## CGe7 (Amm2)
GFN1-xTB (tight binding) results
electronic density of states near the Fermi level (within about 0.2 eV): 0.125 states/eV per atom

## intermetallic CoBi (P6_3/mmc)
GGA-PBEsol results
electronic density of states near the Fermi level (within about 0.2 eV): 0.815 states/eV per atom
mean Fermi velocity ⟨v_F⟩: 4.385 10⁵ m/s

## CRe2SiY (Cmcm), [100] axis strained by +1.5%, remaining dimensions unchanged
GGA-PBE results
electronic density of states near the Fermi level (within about 0.2 eV): 0.430 states/eV per atom

## silver lead tin sulfide (Ag2PbSnS4) (C2/m), [100] axis strained by +1.6%, remaining dimensions unchanged
GGA-PBEsol results
electronic density of states near the Fermi level (within about 0.2 eV): 0.221 states/eV per atom
strain energy: 1.548 meV atom⁻¹
uniaxial tensile stress (negative in compression): 1.594 GPa

## intermetallic PtCu2Al (C2/m), under uniaxial strain of +1% in the [100] direction
GGA-PBE results
electronic density of states near the Fermi level (within about 0.2 eV): 0.303 states/eV per atom
mean Fermi velocity ⟨v_F⟩: 8.311 10⁵ m/s
strain energy: 0.392 meV atom⁻¹
uniaxial tensile stress (negative in compression): 1.060 GPa

## η-Cu2In
LDA results
electronic density of states near the Fermi level (within about 0.2 eV): 0.220 states/eV per atom

## platinum iridium silicide (PtIrSi) (F-43m), using the PtNiSi cell parameters
GGA-PBE results
electronic density of states near the Fermi level (within about 0.2 eV): 0.703 states/eV per atom
mean Fermi velocity ⟨v_F⟩: 3.769 10⁵ m/s

## B2C2HgLi (P-3m1)
rVV10 results
electronic density of states near the Fermi level (within about 0.2 eV): 0.238 states/eV per atom

## CGe4Si4Sn (R3m), at p = 6 GPa
GGA-PBE results
remark: doubtful
electronic density of states near the Fermi level (within about 0.2 eV): 0.092 states/eV per atom

## hexagonal B2V, under uniaxial strain of -0.8% in the [1-100] direction
GGA-PBE results
electronic density of states near the Fermi level (within about 0.2 eV): 0.413 states/eV per atom
mean Fermi velocity ⟨v_F⟩: 4.811 10⁵ m/s
strain energy: 0.989 meV atom⁻¹
uniaxial tensile stress (negative in compression): -5.152 GPa

## WTi3Si4 (Pm), at 7.5 GPa
rVV10 results
electronic density of states near the Fermi level (within about 0.2 eV): 0.552 states/eV per atom

## NiTe, sheet
GGA-PBEsol results
electronic density of states near the Fermi level (within about 0.2 eV): 0.994 states/eV per atom

## W2CuAl5 (P4/mmm), +0.8% biaxial strain in the (110) plane
GGA-PBE results
remark: doubtful
electronic density of states near the Fermi level (within about 0.2 eV): 0.126 states/eV per atom
average in-plane stress (σ_xx + σ_yy)/2 (tensile > 0): 3.069 GPa

## barium niobium titanium oxide (Ba2NbTiO6) (P4/mmm), +5.4% shear, axes [100] and [001]
vdW-DF-C09 results
electronic density of states near the Fermi level (within about 0.2 eV): 0.198 states/eV per atom

## tungsten phosphide (WP) (Fm-3m)
GGA-PBEsol results
electronic density of states near the Fermi level (within about 0.2 eV): 1.063 states/eV per atom
mean Fermi velocity ⟨v_F⟩: 5.239 10⁵ m/s
energy relative to the WC-type phase: 833.4 meV atom⁻¹

## vanadium tungsten nitride (VWN2) (Pmm2)
LAK results
electronic density of states near the Fermi level (within about 0.2 eV): 0.485 states/eV per atom
mean Fermi velocity ⟨v_F⟩: 3.840 10⁵ m/s

## rock-salt VC (Fm-3m)
GGA-PBE results
electronic density of states near the Fermi level (within about 0.2 eV): 0.571 states/eV per atom
mean Fermi velocity ⟨v_F⟩: 4.609 10⁵ m/s
Hill-averaged shear modulus G_H: 211.8 GPa
polycrystalline Young's modulus (Hill): 516.4 GPa
elastic stiffness coefficient c11: 642.9 GPa
elastic stiffness coefficient c12: 138.5 GPa
expt.: shear modulus 163 GPa (polycrystal, 298 K), Young's modulus 430 GPa (cubic)

## hafnium molybdenum nitride (HfMoN2) (P-6m2)
r²SCAN results
electronic density of states near the Fermi level (within about 0.2 eV): 0.563 states/eV per atom
mean Fermi velocity ⟨v_F⟩: 2.833 10⁵ m/s

## vanadium iron nitride (VFe3N) (Pm-3m)
GGA-PBEsol results
remark: doubtful
electronic density of states near the Fermi level (within about 0.2 eV): 1.077 states/eV per atom
electron spin polarization in an energy window around E_F: -4.11 %
maximum local spin moment: 1.340 μ_B

## Zr3STe5 (P3m1), -3% biaxial strain in the (0001) plane, other dimensions held
PBE+D3(BJ) results
electronic density of states near the Fermi level (within about 0.2 eV): 0.372 states/eV per atom
strain energy: 15.74 meV atom⁻¹
average in-plane stress (σ_xx + σ_yy)/2 (tensile > 0): -3.358 GPa

## intermetallic Ag3Cu3Sn2 (Pm)
WC results
electronic density of states near the Fermi level (within about 0.2 eV): 0.260 states/eV per atom

## tungsten vanadium sulfide (WVS4), 2D sheet, in-plane ε_xx = ε_yy = +2.4%
GGA-PBE results
electronic density of states near the Fermi level (within about 0.2 eV): 0.482 states/eV per atom
strain energy: 15.17 meV atom⁻¹
average in-plane stress σ_2D (+ tensile, − compressive): 3.301 N/m

## niobium tungsten sulfide (NbWS4) (P-6m2), biaxially strained by +3% in the (0001) plane
LDA results
electronic density of states near the Fermi level (within about 0.2 eV): 0.445 states/eV per atom

## copper oxide (CuO) (P4_2/mmc), at p = 4 GPa
GGA-PBE results
electronic density of states near the Fermi level (within about 0.2 eV): 0.554 states/eV per atom
mean Fermi velocity ⟨v_F⟩: 2.990 10⁵ m/s